Computed values

1. wurtzite BP: PBE+D4 effective mass of electrons 0.34 m_e; vs measured: BP (zincblende, F-43m): electron mass = 0.67 m_e (300 K)
2. Si$_{5}$Sn (R32, rhombohedral): DFT-PBEsol (remark: without LO-TO splitting) highest Γ-point phonon frequency 310 1/cm
3. LiNb2AgO6 (R32), +2% uniaxial strain along [0001]: DFT-PBEsol volume per atom 11.4 Å³/atom
4. Ru$_{4}$N$_{3}$ (I4/mmm, tetragonal): DFT (LDA) mean density of states in a window of roughly ±0.2 eV centred on E$_{F}$ 1.074 states/eV per atom